Computed values

LaYCuSi3 (lanthanum yttrium copper silicide) (No. 69) | r2SCAN | volume per atom 20.1 A^3/atom
VNi9In2 (P4/mmm) | r2SCAN | volume per atom 12.0 A^3/atom
Cr2TiO8 (chromium titanium oxide) (No. 15) | r²SCAN+rVV10 | volume per atom 13.7 A^3/atom
CuTeSe4 (No. 13) | r²SCAN+rVV10 | volume per atom 25.3 A^3/atom
La2Pd4Ga3Sb (lanthanum palladium gallium antimonide) (No. 115) | r2SCAN | volume per atom 20.5 A^3/atom
Ba3UO6 (barium uranium oxide) (No. 14) | r2SCAN | volume per atom 18.5 A^3/atom
RbPbPdF6 (rubidium lead palladium fluoride) (No. 74) | r2SCAN | volume per atom 17.8 A^3/atom
YZn3Mn4O12 (yttrium zinc manganese oxide) (No. 204) | r²SCAN+U | volume per atom 9.8 A^3/atom